First-principles data

| Formula | Space group | expt. | Method | Result |
|---|---|---|---|---|
| NaCuH$_{3}$ | P$\bar{1}$, #2 | - | hybrid DFT (HSE06) | calculated smallest direct gap 2.78 eV; calculated energy gap including spin-orbit interaction 2.49 eV |
| V$_{3}$S$_{5}$ | P1, #1 | - | DFT (r2SCAN) | net magnetic moment μ 0.00 Bohr magnetons per atom |
| La$_{3}$Pt$_{8}$Au | R3m, #160 | - | DFT (r2SCAN) | interband imaginary permittivity ε″ at 0.5 eV 47; interband imaginary permittivity ε″ at 0.75 eV 36; interband imaginary permittivity ε″ at 1 eV 26; interband imaginary permittivity ε″ at 1.25 eV 29; interband imaginary permittivity ε″ at 1.5 eV 34; interband imaginary permittivity ε″ at 2 eV 19 |
| Ca$_{3}$Rh$_{3}$Zn | Cmcm, #63 | - | DFT (r2SCAN) | Rh–Zn nearest-neighbor distance 2.53 Å; shortest Rh–Rh distance 2.55 Å; Ca–Rh nearest-neighbor distance 2.95 Å |
| H4N2SO2 | Fdd2 | - | r2SCAN+rVV10 | calculated energy band gap 6.03 eV |
| rhombohedral Y$_{2}$Co$_{17}$ | - | saturation magnetisation 1.26 T (Th2Zn17 type) | DFT (r2SCAN) | magnetization 1.40 T; spin polarization ratio at the Fermi level -65 % |
| SrCo$_{2}$Al$_{9}$ | P6/mmm, #191 | - | DFT (r2SCAN) | formation energy from the elements -0.40 eV per atom |
| Fr$_{2}$AsOF$_{5}$ | I4mm, #107 | - | DFT (r2SCAN) | electron band mass 0.69 m0 |